| formula | space group | theory | result |
|---|---|---|---|
| Rb2BaNpSe4 | P2/m | r²SCAN+rVV10 | μ_0M_s 0.13 T |
| Sc2RuGa3 | P63/mmc | r2SCAN | μ_0M_s 0.057 T; spin polarization at the Fermi level 23 % |
| LiPuCl5 | C2/c | r²SCAN+U | μ_0M_s 0.22 T |
| GdIrBr6 | C2 | r²SCAN+rVV10 | μ_0M_s 0.34 T |